When undoped BaZrO3 (cubic perovskite, Pm-3m) is measured, the band gap is 5.3 eV.
Task: estimate the B1WC result for Ce substituting for Zr in cubic BaZrO3 in Pm-3m (1 in 7).
Answer: theoretical largest Eg near the Fermi energy 4.235 eV and theoretical electronic gap between occupied and empty levels 4.235 eV

Task: estimate the B1WC result for YScCu₂O₄ in P3̄m1.
Answer: theoretical largest Eg near the Fermi energy 3.750 eV and theoretical electronic gap between occupied and empty levels 3.750 eV

Q: What does HSEsol give for Va(Se) (q = 0) in a sheet of ordered NiSe₀.₅S₁.₅ (36 atoms per supercell)?
A: The theoretical largest Eg near the Fermi energy is 0.601 eV and the theoretical electronic gap between occupied and empty levels is 0.601 eV.

Task: estimate the HSE06 result for Va(S) (q = 0) (site 2 of 4) in a sheet of Hf₃PtS₈ (36 atoms per supercell).
Answer: theoretical largest Eg near the Fermi energy 1.701 eV and theoretical electronic gap between occupied and empty levels 1.701 eV

Task: estimate the PBEsol+D3(BJ) result for calcium selenate (CaSeO₄) in Cmce.
Answer: theoretical largest Eg near the Fermi energy 3.915 eV and theoretical electronic gap between occupied and empty levels 3.915 eV

Experimentally, MgSiP2 (I-42d) has a band gap of 2.03 eV (chalcopyrite).
Task: estimate the HSE06 result for chalcopyrite magnesium silicon phosphide in I4̄2d.
Answer: theoretical largest Eg near the Fermi energy 1.991 eV and theoretical electronic gap between occupied and empty levels 1.991 eV

Experimentally, undoped TiO2 (phase not stated) has a band gap of 3.0 eV (bulk).
Q: What does HSE06 give for Gd(Ti) in ramsdellite titanium dioxide (1 out of 8)?
A: The theoretical largest Eg near the Fermi energy is 3.503 eV, the theoretical electronic gap between occupied and empty levels is 0.000 eV, the total spin moment ms of the cell is 6 μ_B and the maximum local spin moment is 6.812 μ_B.

Task: estimate the HSE06 result for Mn(P) in AgCu₂PS₄ in Pmn2₁ (1 out of 4).
Answer: theoretical largest Eg near the Fermi energy 1.600 eV, theoretical electronic gap between occupied and empty levels 0.334 eV, total spin moment ms of the cell 2 μ_B and maximum local spin moment 3.397 μ_B